{"compound": "amorphous multicomponent oxide with In, Ga and Zn cations in a mole ratio of 1:3:6", "system": "Zn atom (bonded to 4 O; 3.71 Å from the defect) at an O vacancy holding one H (charge -1; as H on metal; the missing O was bonded to 2 Ga and 2 Zn; nearest metals Zn at 1.8 Å, Zn at 2.2 Å, Ga at 2.7 Å, Ga at 3.1 Å and Ga at 3.4 Å)", "method": "HSE06 on r2SCAN geometries", "remark": "such values missed their lab check; a learned potential made the glass; it may ionize in a larger cell; metals trap two of the electrons, and in HSE06 such forms are almost never as stable as charge +1", "⁶⁷Zn quadrupole coupling C_Q (eQV_zz/h) [MHz]": 29.7}
{"compound": "amorphous GaZnO_x (Ga/Zn = 1/5)", "system": "Zn atom (bonded to 4 O; 3.35 Å from the defect) at an O vacancy holding two H (charge 0; as two H on metals; the missing O was bonded to 2 Ga and 1 Zn; nearest metals Ga at 1.8 Å, Zn at 2.0 Å, Ga at 2.8 Å, Zn at 3.2 Å and Zn at 3.3 Å)", "method": "LAK on r2SCAN geometries", "remark": "such values missed their lab check; a learned potential made the glass; includes a lasting rearrangement of the glass", "⁶⁷Zn quadrupole coupling C_Q (eQV_zz/h) [MHz]": -19.3}
{"compound": "amorphous InZnO_x (In/Zn = 1/5)", "system": "Zn atom (bonded to 4 O; 3.71 Å from the defect) at interstitial H (charge +1; as a hydroxyl; nearest metals Zn at 2.2 Å, Zn at 2.4 Å, Zn at 2.5 Å, Zn at 2.6 Å and Zn at 3.0 Å)", "method": "LAK on r2SCAN geometries", "remark": "such values missed their lab check; a learned potential made the glass; includes a lasting rearrangement of the glass", "⁶⁷Zn quadrupole coupling C_Q (eQV_zz/h) [MHz]": 8.3}
{"compound": "amorphous GaZnO_x (Ga/Zn = 1/2)", "system": "Zn atom (with a share of the trapped electrons; neighbours O at 2.02, 2.07 and 2.17 Å; nearest metal Zn at 2.40 Å; 3.74 Å from the defect) at interstitial H (charge -1; as a hydroxyl; nearest metals Ga at 2.4 Å, Ga at 2.5 Å, Zn at 2.8 Å, Ga at 2.8 Å and Zn at 3.3 Å)", "method": "HSE06 on r2SCAN geometries", "remark": "such values missed their lab check; a learned potential made the glass; it may ionize in a larger cell; metals trap two of the electrons, and in HSE06 such forms are almost never as stable as charge +1; includes a lasting rearrangement of the glass; the sign means little, as η is near 1", "⁶⁷Zn quadrupole coupling C_Q (eQV_zz/h) [MHz]": 17.6, "quadrupolar asymmetry parameter ηQ": 0.97}
{"compound": "amorphous InZnO_x (In/Zn = 1/2)", "system": "Zn atom (bonded to 4 O; 3.55 Å from the defect) at two interstitial H from a split H2 (charge 0; as one H on metal and a hydroxyl; the metals nearest to either H are Zn at 1.6 Å, Zn at 2.4 Å, Zn at 2.4 Å, Zn at 2.5 Å and In at 2.6 Å)", "method": "LAK on r2SCAN geometries", "remark": "such values missed their lab check; a learned potential made the glass", "⁶⁷Zn quadrupole coupling C_Q (eQV_zz/h) [MHz]": 42.3}
{"compound": "amorphous In-Ga-Zn oxide (In:Ga:Zn = 2:1:3)", "system": "Zn atom (bonded to 4 O; 3.67 Å from the defect) at an O vacancy holding two H (charge +2; as one H on metal and a hydroxyl; the missing O was bonded to 3 In and 1 Zn; nearest metals In at 2.0 Å, Zn at 2.3 Å, In at 2.4 Å, In at 2.8 Å and Zn at 2.8 Å)", "method": "r²SCAN", "remark": "such values missed their lab check; a learned potential made the glass; the sign means little, as η is near 1", "⁶⁷Zn quadrupole coupling C_Q (eQV_zz/h) [MHz]": -19.5, "quadrupolar asymmetry parameter ηQ": 0.99}
{"compound": "amorphous GaZnO_x (Ga/Zn = 2/1)", "system": "Zn atom (neighbours O at 1.93, 1.97 and 2.05 Å; H at 1.63 Å; nearest metal Ga at 2.71 Å; 1.63 Å from the defect) at interstitial H (charge -1; as H on metal; nearest metals Zn at 1.6 Å, Ga at 1.9 Å, Ga at 2.9 Å, Ga at 2.9 Å and Ga at 3.0 Å)", "method": "HSE06 on r2SCAN geometries", "remark": "such values missed their lab check; a learned potential made the glass; usually not the lowest form at this charge", "⁶⁷Zn quadrupole coupling C_Q (eQV_zz/h) [MHz]": 26.1, "quadrupolar asymmetry parameter ηQ": 0.84}
{"compound": "amorphous GaZnO_x (Ga/Zn = 1/1)", "system": "Zn atom (bonded to 4 O; 2.61 Å from the defect) at interstitial H (charge -1; as a hydroxyl; nearest metals Zn at 2.3 Å, Zn at 2.5 Å, Zn at 2.6 Å, Zn at 2.6 Å and Ga at 2.8 Å)", "method": "HSE06 on r2SCAN geometries", "remark": "such values missed their lab check; a learned potential made the glass; metals trap two of the electrons; the sign means little, as η is near 1", "⁶⁷Zn quadrupole coupling C_Q (eQV_zz/h) [MHz]": 27.0}
{"compound": "amorphous InZnO_x (In/Zn = 1/3)", "system": "Zn atom (bonded to 4 O; 2.30 Å from the defect) at interstitial H (charge +1; as a hydroxyl; nearest metals Zn at 2.2 Å, Zn at 2.3 Å, Zn at 2.5 Å, Zn at 2.7 Å and Zn at 2.7 Å)", "method": "HSE06 on r2SCAN geometries", "remark": "such values missed their lab check; a learned potential made the glass; the sign means little, as η is near 1", "⁶⁷Zn quadrupole coupling C_Q (eQV_zz/h) [MHz]": -17.7}